Crystal  Space group  Case  Functional  Result
MoRu$_{4}$Co$_{3}$  Cmm2  3 GPa  PBEsol+DMFT  largest local d moment surviving at long times in the paramagnet 0.368 Bohr magnetons; largest instantaneous d-shell moment m$_{inst}$ 1.777 Bohr magnetons; quasiparticle mass renormalisation 1.450
Rh5Ni3  Cmmm  on the lattice of Cu5Ni3  PBEsol+DMFT  largest local d moment surviving at long times in the paramagnet 0.198 Bohr magnetons; largest instantaneous d-shell moment m$_{inst}$ 1.272 Bohr magnetons; quasiparticle mass renormalisation 1.403
Co3Ni5Ge4  P3m1  -  PBEsol+DMFT  largest local d moment surviving at long times in the paramagnet 0.347 Bohr magnetons; largest instantaneous d-shell moment m$_{inst}$ 1.456 Bohr magnetons; quasiparticle mass renormalisation 1.502
Cs$_{2}$NaNbOBr$_{5}$  I4mm  -  PBEsol+DMFT  largest local d moment surviving at long times in the paramagnet 0.966 Bohr magnetons; largest instantaneous d-shell moment m$_{inst}$ 1.632 Bohr magnetons